Computed values

vdW-DF-cx gives an In_Sn center in K2TaSnO6 [Fm-3m] (1 of 4 replaced) (remark: doubtful: it includes the strain energy of another functional's geometry) a substitution energy of 2.00 eV.